Simulation summary

TaVO<sub>5</sub> in Pnma, no. 62, neutral vacancy on the vanadium sublattice, periodic cell with 28 atoms by r²SCAN → total spin moment m<sub>s</sub> of the cell 3.002 μ_B
WMoVS6 in Cm, sheet, 2 layers by vdW-DF-cx → theoretical energy gap 0.00 eV
WMoO<sub>4</sub> in Cmmm, no. 65 by GGA-PBEsol → DOS near E<sub>F</sub> (about ±0.2 eV) 0.290 states/eV per atom
ZrN in P6<sub>3</sub>/mmc, no. 194 by GGA-PBE → DOS near E<sub>F</sub> (about ±0.2 eV) 0.262 states/eV per atom, Fermi velocity averaged over the Fermi surface 4.704 10⁵ m/s